{"formula": "rhombohedral Al7P2AsSb4", "sg": "R3m, #160", "xc": "HSE", "theoretical minimum vertical band gap [eV]": 1.044}
{"formula": "cubic MgPt2", "sg": "Fd-3m, #227", "case": "same cell size and shape as MgNi2", "xc": "r²SCAN", "B0 [GPa]": 623}
{"formula": "tetragonal MgGeAs2", "sg": "I-42d, #122", "xc": "OFR2", "average volume per atom [Å³ per atom]": 24.3}
{"formula": "cubic ordered Hf0.5Ti0.5Br3", "sg": "Fm-3m, #225", "xc": "GGA-PBEsol", "remark": "not the ground state", "formation enthalpy [eV/atom]": -1.28}
{"formula": "HfMoWN3", "sg": "Imm2", "xc": "GGA-PBEsol", "electronic density of states near the Fermi level (within about 0.2 eV) [states/eV per atom]": 0.497}
{"formula": "cubic RhPtAgAl", "sg": "F-43m, #216", "case": "pressurized to 5 GPa", "xc": "PET-MAD-S 1.6 (machine-learned potential)", "average volume per atom [Å³ per atom]": 14.7}
{"formula": "C14H4S12", "sg": "P-1", "xc": "r2SCAN+D3(BJ)", "lattice constant a [Å]": 6.159, "unit-cell edge length b [Å]": 6.386, "lattice constant c [Å]": 12.19, "density ρ [g/cm^3]": 2.034, "mean NN distance [Å]": 1.437, "minimum first-shell distance around C [Å]": 1.083}
{"formula": "tetragonal Sc5RhAg4", "sg": "P4/mmm, #123", "xc": "GGA-PBEsol", "average volume per atom [Å³ per atom]": 18.7}
{"formula": "orthorhombic VFeAs2", "sg": "Pmc21, #26", "case": "parallel spin configuration", "xc": "HSE", "electronic density of states near the Fermi level (within about 0.4 eV) [states/eV per atom]": 0.300, "spin polarisation of the electronic states near the Fermi level [%]": 0.36, "largest atomic spin magnetic moment [Bohr magnetons]": 2.575}
{"formula": "trigonal ordered Hf0.75Ti0.25Pd3", "sg": "P-3m1, #164", "xc": "SevenNet-0 (machine-learned potential)", "formation enthalpy [eV/atom]": -0.81}
{"formula": "triclinic C7H5NO5", "sg": "P-1, #2", "case": "biaxial ε∥ = +0.8%, (100) plane", "xc": "rVV10", "remark": "doubtful", "CBM effective mass [mₑ]": 3.51}
{"formula": "tetragonal Ba2HfGeO6", "sg": "P4/mmm, #123", "case": "under uniaxial strain of -1% in the [100] direction", "xc": "PET-OMat-S (machine-learned potential)", "strain-induced change in total energy [meV atom⁻¹]": 1.048, "stress along the uniaxial loading direction (positive for tension) [GPa]": -2.468}